DFT results

W3MoSe8 [Imm2]; GFN1-xTB (tight binding) (remark: doubtful); me* 0.72 mₑ
Al₄PAs₃ [Cc]; PBE (remark: doubtful); me* 0.32 mₑ